DFT-r2SCAN predicts that Cl incorporated on an interfacial Sc lattice site in a commensurate Al<sub>3</sub>Sc(111)/Ti(0001) heterostructure (one solute atom per 0.87 nm², matched at 1:4 surface cells, rotated by 0°, Ti strained by -1.6% and -1.6%) (remark: this method missed its lab check; an idealized interface, with no sites tried inside the Ti; the conductor would break within itself first) has a Rice-Wang change in the work of separation per solute atom (negative if embrittling) (solute on the Al3Sc fracture surface) of -0.50 eV and a change in the work of separation per area (solute on the Al3Sc fracture surface) of -0.09 J/m². DFT-PBEsol predicts that S substituting for Ni at the metastable form of the coincidence interface of NiAl(110) with N-terminated wurtzite AlN(000-1) (one solute atom per 0.93 nm², matched at 8:11 surface cells, rotated by 12.4°, AlN strained by 3.7% and -2.7%) (remark: the same calculation in r2SCAN missed its lab check; an idealized interface, with no sites tried inside the AlN; the clean interface may be only metastable; a lower, rearranged form isn't counted; the conductor would break within itself first; the fracture surfaces are metastable; includes a transfer of charge that parted faces wouldn't have) has a Rice-Wang change in the work of separation per solute atom (negative if embrittling) (solute on the AlN fracture surface) of -2.50 eV. DFT-r2SCAN gives Mo segregant at the coincidence interface between Rh(111) and β-Si<sub>3</sub>N<sub>4</sub>(0001) (one solute atom per 1.56 nm², matched at 25:3 surface cells, rotated by 30°, Si3N4 strained by 2% and 2%) (remark: this method missed its lab check; an idealized interface, with no sites tried inside the Si3N4; the host has moments that may be an artifact) a Rice-Wang change in the work of separation per solute atom (negative if embrittling) (solute on the Rh fracture surface) of -0.16 eV and a change in the work of separation per area (solute on the Rh fracture surface) of -0.02 J/m². RPBE gives hydrogen at the coincidence-lattice interface of aluminum (111) with the titanium-terminated (111) face of TiN (one solute atom per 0.90 nm², matched at 13:12 surface cells, rotated by 16.1°, TiN strained by -1.7% and -1.7%) (remark: the same calculation in r2SCAN missed its lab check; an idealized interface, with no sites tried inside the TiN; the fracture surfaces are metastable; the conductor would break within itself first) a Rice-Wang change in the work of separation per solute atom (negative if embrittling) (solute on the TiN fracture surface) of -1.37 eV. DFT-PBEsol predicts that Co in the Σ5 (001) twist grain boundary of FCC Cu (one solute atom per 0.64 nm²) (remark: only its sign in r2SCAN was checked against measurements) has a Rice-Wang change in the work of separation per solute atom (negative if embrittling) (solute at its most stable site on either fracture surface) of -0.20 eV. DFT-PBEsol predicts that H interstitial at the (011) twin boundary in MnP-type NiSi (one solute atom per 0.66 nm²) (remark: not checked against measurements) has a Rice-Wang change in the work of separation per solute atom (negative if embrittling) (solute at its most stable site on either fracture surface) of -1.42 eV. DFT-PBEsol gives Cl segregant at the coincidence interface between Mo(110) and β-Si<sub>3</sub>N<sub>4</sub>(0001) (one solute atom per 1.05 nm², matched at 15:2 surface cells, rotated by 19.5°, Si3N4 strained by 3.6% and 1.5%) (remark: the same calculation in r2SCAN missed its lab check; an idealized interface, with no sites tried inside the Si3N4; the fracture surfaces are metastable; includes a transfer of charge that parted faces wouldn't have) a Rice-Wang change in the work of separation per solute atom (negative if embrittling) (solute on the Si3N4 fracture surface) of -2.55 eV. DFT-r2SCAN predicts that interstitial F at the (211) twin boundary in θ-CuAl2 (one solute atom per 0.74 nm²) (remark: not checked against measurements) has a Rice-Wang change in the work of separation per solute atom (negative if embrittling) (solute left where the cleavage finds it) of -0.80 eV, a change in the work of separation per area (solute left where the cleavage finds it) of -0.17 J/m² and a free-surface segregation energy from an interstitial site in bulk CuAl2 (negative if bound) (solute left where the cleavage finds it) of -1.27 eV. DFT-r2SCAN predicts that the C_Si substitutional defect at the (113) twin boundary in C54-type TiSi<sub>2</sub> (one solute atom per 0.72 nm², with a the shortest axis and c the longest) (remark: not checked against measurements; the fracture surfaces are metastable) has a Rice-Wang change in the work of separation per solute atom (negative if embrittling) (solute left where the cleavage finds it) of -0.06 eV, a change in the work of separation per area (solute left where the cleavage finds it) of -0.01 J/m² and a free-surface segregation energy from a substitutional site in bulk TiSi2 (negative if bound) (solute left where the cleavage finds it) of -1.88 eV. DFT-r2SCAN predicts that palladium at the coincidence interface joining the (111) face of copper to the tantalum-terminated (0001) face of trigonal Ta<sub>2</sub>N (one solute atom per 0.72 nm², matched at 13:9 surface cells, rotated by 13.9°, Ta2N strained by -1.2% and -1.2%) (remark: this method missed its lab check; an idealized interface, with no sites tried inside the Ta2N; the conductor would break within itself first) has a Rice-Wang change in the work of separation per solute atom (negative if embrittling) (solute on the Ta2N fracture surface) of -0.39 eV and a change in the work of separation per area (solute on the Ta2N fracture surface) of -0.09 J/m². DFT-PBEsol gives Cl substituting for Ru at the coincidence interface of RuAl(110) with Ti-terminated TiN(111) (one solute atom per 1.64 nm², matched at 13:21 surface cells, rotated by 11.3°, TiN strained by 1.7% and -1.2%) (remark: the same calculation in r2SCAN missed its lab check; an idealized interface, with no sites tried inside the TiN; the conductor would break within itself first) a Rice-Wang change in the work of separation per solute atom (negative if embrittling) (solute on the TiN fracture surface) of -4.32 eV. RPBE gives In segregant at the Ta-terminated Cu(111)/WC-type TaN(0001) coincidence interface (one solute atom per 0.66 nm², matched at 4:3 surface cells, rotated by 30°, TaN strained by -0.6% and -0.6%) (remark: the same calculation in r2SCAN missed its lab check; an idealized interface, with no sites tried inside the TaN; the conductor would break within itself first) a Rice-Wang change in the work of separation per solute atom (negative if embrittling) (solute on the TaN fracture surface) of -1.01 eV. DFT-PBEsol predicts that interfacial O in the Cu(111)/Al<sub>2</sub>O<sub>3</sub>(0001) coincidence interface (alpha polymorph of Al<sub>2</sub>O<sub>3</sub>, Al-terminated) (one solute atom per 0.72 nm², matched at 13:4 surface cells, rotated by 13.9°, Al2O3 strained by -4.2% and -4.2%) (remark: the same calculation in r2SCAN missed its lab check; an idealized interface, with no sites tried inside the Al2O3; the cell's two interfaces act on each other across the thin layer; the fracture surfaces are metastable) has a Rice-Wang change in the work of separation per solute atom (negative if embrittling) (solute on the Al2O3 fracture surface) of 2.95 eV. RPBE gives Co at the Σ7 (21-30)[0001] symmetric tilt grain boundary in hcp Ru (one solute atom per 0.61 nm²) (remark: only its sign in r2SCAN was checked against measurements; the host has moments that may be an artifact) a Rice-Wang change in the work of separation per solute atom (negative if embrittling) (solute left where the cleavage finds it) of 0.05 eV. RPBE predicts that Zn at the Σ9 (221)[1-10] symmetric tilt grain boundary in bcc Mo (one solute atom per 0.89 nm²) (remark: only its sign in r2SCAN was checked against measurements) has a Rice-Wang change in the work of separation per solute atom (negative if embrittling) (solute at its most stable site on either fracture surface) of -0.79 eV. DFT-r2SCAN gives O segregant at the Ta-terminated Rh(111)/WC-type TaN(0001) coincidence interface (one solute atom per 1.00 nm², matched at 16:13 surface cells, rotated by 13.9°, TaN strained by 1.5% and 1.5%) (remark: this method missed its lab check; an idealized interface, with no sites tried inside the TaN; the host has moments that may be an artifact; the conductor would break within itself first) a Rice-Wang change in the work of separation per solute atom (negative if embrittling) (solute on the TaN fracture surface) of -3.07 eV and a change in the work of separation per area (solute on the TaN fracture surface) of -0.49 J/m². DFT-PBEsol predicts that fcc Ir Σ3(111)[1-10] symmetrical tilt grain boundary with Si solute (one solute atom per 0.77 nm²) (remark: only its sign in r2SCAN was checked against measurements) has a Rice-Wang change in the work of separation per solute atom (negative if embrittling) (solute at its most stable site on either fracture surface) of -0.70 eV. RPBE predicts that Sn at the Cu(111)/Ru(0001) coincidence interface (one solute atom per 0.72 nm², matched at 13:12 surface cells, rotated by 16.1°, Ru strained by -2.7% and -2.7%) (remark: the same calculation in r2SCAN missed its lab check; an idealized interface, with no sites tried inside the Ru; the conductor would break within itself first) has a Rice-Wang change in the work of separation per solute atom (negative if embrittling) (solute on the Ru fracture surface) of -0.94 eV. DFT-r2SCAN gives O segregant at the Ta-terminated Ir(111)/WC-type TaN(0001) coincidence interface (one solute atom per 1.02 nm², matched at 16:13 surface cells, rotated by 13.9°, TaN strained by 2.7% and 2.7%) (remark: this method missed its lab check; an idealized interface, with no sites tried inside the TaN; the host has moments that may be an artifact; the conductor would break within itself first) a Rice-Wang change in the work of separation per solute atom (negative if embrittling) (solute on the TaN fracture surface) of -3.05 eV and a change in the work of separation per area (solute on the TaN fracture surface) of -0.48 J/m². DFT-r2SCAN predicts that F at the Ir(111)/Ti(0001) coincidence interface (one solute atom per 1.02 nm², matched at 16:13 surface cells, rotated by 13.9°, Ti strained by 2.7% and 2.7%) (remark: this method missed its lab check; an idealized interface, with no sites tried inside the Ti; the interface's composition is only metastable; a lower structure may exist; a lower, rearranged form isn't counted; the conductor would break within itself first) has a Rice-Wang change in the work of separation per solute atom (negative if embrittling) (solute on the Ir fracture surface) of 1.29 eV and a change in the work of separation per area (solute on the Ir fracture surface) of 0.20 J/m². DFT-PBEsol gives copper atom replacing iridium at the Σ3 [1-10](111) symmetric tilt grain boundary in IrAl of CsCl type (one solute atom per 0.62 nm²) (remark: not checked against measurements; the fracture surfaces are metastable) a Rice-Wang change in the work of separation per solute atom (negative if embrittling) (solute at its most stable site on either fracture surface) of -1.42 eV. DFT-r2SCAN gives H at the fcc Rh Σ5 (310)[001] symmetric tilt GB (one solute atom per 0.91 nm²) (remark: only its sign was checked against measurements) a Rice-Wang change in the work of separation per solute atom (negative if embrittling) (solute at its most stable site on either fracture surface) of -0.55 eV and a change in the work of separation per area (solute at its most stable site on either fracture surface) of -0.10 J/m². DFT-r2SCAN predicts that Cl substituting for Sc at the coincidence interface of Al<sub>3</sub>Sc(111) with Ti-terminated TiN(111) (one solute atom per 0.87 nm², matched at 1:4 surface cells, rotated by 0°, TiN strained by -3.4% and -3.4%) (remark: this method missed its lab check; an idealized interface, with no sites tried inside the TiN; the conductor would break within itself first) has a Rice-Wang change in the work of separation per solute atom (negative if embrittling) (solute on the Al3Sc fracture surface) of -1.20 eV and a change in the work of separation per area (solute on the Al3Sc fracture surface) of -0.22 J/m². RPBE gives C substituting for Si at the coincidence interface of tetragonal WSi2(110) with Si-terminated 3C-SiC(111) (one solute atom per 0.71 nm², matched at 4:9 surface cells, rotated by 0.2°, SiC strained by -1.7% and -2.5%) (remark: the same calculation in r2SCAN missed its lab check; an idealized interface, with no sites tried inside the SiC; a lower, rearranged form isn't counted; includes a transfer of charge that parted faces wouldn't have) a Rice-Wang change in the work of separation per solute atom (negative if embrittling) (solute on the SiC fracture surface) of -0.49 eV. RPBE gives Ga at the fcc Ag Σ9 (221)[1-10] symmetric tilt GB (one solute atom per 0.76 nm²) (remark: only its sign in r2SCAN was checked against measurements) a Rice-Wang change in the work of separation per solute atom (negative if embrittling) (solute at its most stable site on either fracture surface) of 0.09 eV. DFT-PBEsol gives NiAl (CsCl prototype), Σ5 (210)[001] symmetric tilt grain boundary, interstitial O (one solute atom per 0.73 nm²) (remark: not checked against measurements) a Rice-Wang change in the work of separation per solute atom (negative if embrittling) (solute left where the cleavage finds it) of -0.80 eV. DFT-r2SCAN predicts that S substituting for Ni at the metastable form of the coincidence interface of Si-terminated NiSi2(111) with N-terminated TiN(111) (one solute atom per 0.88 nm², matched at 7:12 surface cells, rotated by 10.9°, TiN strained by -2.8% and -2.8%) (remark: this method missed its lab check; an idealized interface, with no sites tried inside the TiN; the clean interface may be only metastable; the fracture surfaces are metastable; the conductor would break within itself first) has a Rice-Wang change in the work of separation per solute atom (negative if embrittling) (solute on the NiSi2 fracture surface) of -2.18 eV and a change in the work of separation per area (solute on the NiSi2 fracture surface) of -0.40 J/m². RPBE predicts that RhAl (CsCl prototype), Σ5 (310)[001] symmetric tilt GB, Mo on Al site (one solute atom per 0.84 nm²) (remark: not checked against measurements) has a Rice-Wang change in the work of separation per solute atom (negative if embrittling) (solute at its most stable site on either fracture surface) of 0.35 eV. DFT-PBEsol gives C segregant at the coincidence interface between Cu(111) and β-Si<sub>3</sub>N<sub>4</sub>(0001) (one solute atom per 0.50 nm², matched at 9:1 surface cells, rotated by 0°, Si3N4 strained by -0.3% and -0.3%) (remark: the same calculation in r2SCAN missed its lab check; an idealized interface, with no sites tried inside the Si3N4; the conductor would break within itself first; the fracture surfaces are metastable) a Rice-Wang change in the work of separation per solute atom (negative if embrittling) (solute on the Cu fracture surface) of 0.39 eV. DFT-PBEsol gives phosphorus atom replacing ruthenium at the Σ3 [1-10](111) symmetric tilt grain boundary in RuAl of CsCl type (one solute atom per 0.62 nm²) (remark: not checked against measurements; the fracture surfaces are metastable) a Rice-Wang change in the work of separation per solute atom (negative if embrittling) (solute at its most stable site on either fracture surface) of -1.57 eV. RPBE gives H at the coincidence interface of Rh(111) with Ti(0001) (one solute atom per 1.00 nm², matched at 16:13 surface cells, rotated by 13.9°, Ti strained by 1.6% and 1.6%) (remark: the same calculation in r2SCAN missed its lab check; an idealized interface, with no sites tried inside the Ti; the conductor would break within itself first) a Rice-Wang change in the work of separation per solute atom (negative if embrittling) (solute on the Rh fracture surface) of 0.12 eV. RPBE gives interstitial B at the (103)[010] symmetric tilt grain boundary in C11b MoSi2 (one solute atom per 0.99 nm²) (remark: not checked against measurements) a Rice-Wang change in the work of separation per solute atom (negative if embrittling) (solute left where the cleavage finds it) of -1.48 eV.